DFT results

When a surface Pt atom (bonded to 9 Pt, and to Ru of the adsorbate; level with the adsorbate-free surface's top heavy atom; one of 2 alike) beside the adsorbed product of the step RuCp2 → Ru(C5H5)* + C5H5* on adsorbate-free Pt (111) facet (θ = 0.94 nm⁻²) is calculated with RPBE ΔSCF on r2SCAN+rVV10 geometries (remark: its lab check passed, but had no case like this; the program warned about the relaxation's electronic state; the product may have lower forms), the Fermi-referenced Pt 4f7/2 XPS binding energy calibrated to a single measured peak is 71.30 eV and the ΔBE(Pt 4f7/2) vs. the substrate peak is 0.24 eV.
We ran r2SCAN ΔSCF on r2SCAN+rVV10 geometries on a Pt atom (bonded to 4 C, and to 2 Si of the surface) of intact adsorbed Pt(MeCp)Me3 on bare C54-TiSi2(001) (coverage 0.64 per nm²) (remark: its lab check passed, but had no case like this; the thin slab distorts; the surface is metastable, as it has a lower form; partly dissociated, with a bond stretched by over 18%; its calibration, in a metal, may not carry over; at best metastable, as a reacted form is lower; less sure for a transition metal in a compound) and found that its Fermi-referenced Pt 4f7/2 XPS binding energy calibrated to a single measured peak is 73.17 eV.
When a Pt atom (bonded to 8 C) of intact adsorbed Pt(MeCp)Me3 on 0.25 ML O(fcc)/Ir(111)-(2×2) (θ = 0.98 nm⁻²) is calculated with r2SCAN ΔSCF on r2SCAN+rVV10 geometries (remark: its lab check passed, but had no case like this; its calibration, in a metal, may not carry over; less sure for a transition metal in a compound), the Fermi-referenced Pt 4f7/2 XPS binding energy calibrated to a single measured peak is 73.42 eV.